At the RPBE level, InGaNAs [R3m] shows a density of states at the Fermi level of 0.113 states/eV per atom. At the PBE+D3 level, HgZnSSe [P3m1] (-3.6% biaxial strain in the (10-10) plane) shows a theoretical bandgap of 0.00 eV. At the WC level, orthorhombic SnHgSeTe [Pmm2, No. 25] (-2% uniaxial strain along [001]) shows a density of states within about 0.2 eV of the Fermi energy of 0.211 states/eV per atom and an average band velocity magnitude at EF of 6.689 10⁵ m/s. At the WC level, tetragonal ordered Hf0.5Ti0.5O2 [P-4m2, No. 115] shows a theoretical bandgap of 2.38 eV. As measured, Hf0.5Ti0.5O2 (orthorhombic, Pbcn) has an optical gap of 3.42 eV (film, annealed, indirect allowed transition, XPS Hf:Ti 0.38:0.62, optical absorption).